DFT results

chlorinated α-Al2O3(0001) (5.1 terminal Cl/nm², 5.1 bridging OH/nm²), C atom (in C4H12NSi; bonded to 2 H, N and C; one of 2 alike) of the adsorbed product of the step O-H* + SiH2(NEt2)2 → O-SiH2(NEt2)* + HNEt2, coverage 0.73 × 10¹⁴ cm⁻² by HSE06 ΔSCF on r2SCAN+rVV10 geometries (remark: not checked against measurements; the product may have lower forms) => C 1s XPS binding-energy shift from gaseous BDEAS C bonded to 2 H, N and C 0.62 eV
clean monoclinic HfO2(-111) surface, C atom (bonded to 3 H and N; C-N 1.46 Å) of intact adsorbed Hf(NMe2)4, coverage 0.76 × 10¹⁴ cm⁻² by r2SCAN ΔSCF on r2SCAN+rVV10 geometries (remark: not checked against measurements) => core-level C 1s binding-energy shift relative to C bonded to 3 H and N in gaseous Hf(NMe2)4, a mean over 8 such atoms -0.08 eV, initial-state component of the C 1s core-level shift (CLS) with respect to C bonded to 3 H and N in the free Hf(NMe2)4 molecule, averaged over the 8 such atoms 1.32 eV, ΔE_FS(C 1s) vs. ⟨C(3 H, N)⟩ over 8 atoms in Hf(NMe2)4(g) -1.40 eV